| Crystal | Space group | Case | Method | Remark | Effective mass of electrons [m₀] |
|---|---|---|---|---|---|
| Rh4BiP3S4 | P1 | P1 order with 42% unlike pairs | LAK | - | 1.43 |
| Pb2SnZnSe4 | Pm | - | r2SCAN | doubtful | 0.52 |
| Ga4Sb3PS4 | Cm | - | r2SCAN | - | 0.37 |
| Ba2CdSe2F2 | P-4m2 | - | PBEsol | - | 0.29 |
| Mg8SSe7 | P3m1 | - | PBEsol | - | 0.20 |
| Cd4MgSTe4 | R3m | - | HSE06 | - | 0.15 |
| Zn3P2O8 | P-1 | - | N12 | - | 0.46 |
| CdPbSeTe | P4/nmm | - | r2SCAN | - | 0.23 |
| C6H14N2Te10 | P-1 | - | optB86b-vdW | - | 0.51 |
| LiHfIrSi | F-43m | - | SCAN+rVV10 | - | 0.46 |
| Ag2Al2S3Te | C2 | -0.8% uniaxial strain along [001] | r2SCAN | - | 0.23 |
| SrZrF6 | Fm-3m | - | PBEsol | doubtful | 3.11 |
| Al2Ti2O7 | C2/c | - | r2SCAN | - | 2.64 |
| W2MoS4Te2 | Cm | +2% uniaxial strain along [010] | rev-vdW-DF2 | doubtful | 0.68 |
| cubic CaSiO3 perovskite | - | -2.25% biaxial strain in the (001) plane, other dimensions held | PBEsol | - | 0.42 |
| CuGaSi2O6 | R3 | at 20 GPa | r2SCAN | - | 0.41 |
| HfTi3O8 | Immm | +1.6% uniaxial strain along [100], other dimensions held | GFN1-xTB (tight binding) | doubtful | 1.38 |
| CS14 | R-3m | at 3 GPa | mBEEF | doubtful | 2.05 |
| Mg6TiO8 | Fm-3m | - | r2SCAN | doubtful | 3.05 |
| C2N4O4Se3 | C2/c | - | r2SCAN+D3(BJ)-ATM | - | 2.14 |
| La5AgS8 | I-4 | +1.6% biaxial strain in the (100) plane | HSE06 | - | 0.73 |
| Ca4SbS2Cl | I4/mmm | - | r2SCAN | doubtful | 0.43 |
| KNaTl2Cl8 | I-4 | -1% uniaxial strain along [100] | r2SCAN | - | 0.58 |
| XeC2O4F2 | C2/m | at 0.5 GPa | r2SCAN+D3(BJ) | - | 2.04 |